Computed values

When a neutral Al antisite on the Ga site (site 6 of 6) in InGa<sub>6</sub>AlN<sub>8</sub> (Cm) (32-atom host supercell) is calculated with DFT (PBE), the average nearest-neighbor outward relaxation at the defect site is -0.051 angstrom and the largest atomic shift in the host crystal is 0.060 angstrom.
We ran DFT (r2SCAN) on a neutral monovacancy (site 2 of 2) in Ag (C2/m) (27-atom host supercell) and found that its average nearest-neighbor outward relaxation at the defect site is -0.032 angstrom and its largest atomic shift in the host crystal is 0.039 angstrom.
When a neutral V vacancy in AlVC2 (P63mc) (32-atom cell) is calculated with DFT (PBEsol), the average nearest-neighbor outward relaxation at the defect site is 0.228 angstrom and the largest atomic shift in the host crystal is 0.455 angstrom.
We ran DFT (PBE) on a neutral vacant Zn site in wurtzite ZnO (P6<sub>3</sub>mc) (36-atom host supercell) and found that its average nearest-neighbor outward relaxation at the defect site is 0.217 angstrom and its largest atomic shift in the host crystal is 0.280 angstrom.